First-principles data

Q: What does HSE06 give for In₃Al₂NAs₄ in Cm, no. 8?
A: The enthalpy of mixing ΔH_mix from the Imm2 end members In₅NAs₄ and Al₅NAs₄ is -7.811 meV atom⁻¹.